Calculated properties

According to DFT-HSE06, a (100) slab of AuCo2Zr2 in P4/mbm (10.3 Å thin film) has a mean density of states in a window of roughly ±0.2 eV centred on EF of 0.788 states/eV per atom. At the DFT-HSE06 level, NiSnSb in Pmn21 shows a mean density of states in a window of roughly ±0.2 eV centred on EF of 0.242 states/eV per atom. At the r2SCAN+D3(BJ)-ATM level, the (100) surface of Ti8In in I4/mmm (13.3 Å film) shows a mean density of states in a window of roughly ±0.2 eV centred on EF of 1.362 states/eV per atom. At the DFT-HSE06 level, a (10-10) slab of Cu4Ag5 in P31m (4.1 Å thin film) (remark: doubtful) shows a mean density of states in a window of roughly ±0.2 eV centred on EF of 0.324 states/eV per atom. According to DFT-r2SCAN, a (100) film of BaPt4Si4 (about 13 Å thick (on the ordered crystal's own axes), with Cu for the outermost Pt) has a mean density of states in a window of roughly ±0.2 eV centred on EF of 0.250 states/eV per atom. According to DFT-HSE06, a (100) slab of Zr4N3 in I4/mmm (9.1 Å thin film) has a mean density of states in a window of roughly ±0.2 eV centred on EF of 0.465 states/eV per atom. At the WC level, a (11-20) slab of Al6Cu3Co in P3m1 (8.1 Å thin film) shows a mean density of states in a window of roughly ±0.2 eV centred on EF of 0.326 states/eV per atom. At the MS-PBEl level, a (100) film of FePtNi (about 8 Å thick (on the ordered crystal's own axes)) shows a mean density of states in a window of roughly ±0.2 eV centred on EF of 0.761 states/eV per atom, a degree of spin polarisation around EF of -55.27 % and a largest local spin magnetic moment μ_spin of 3.195 μB.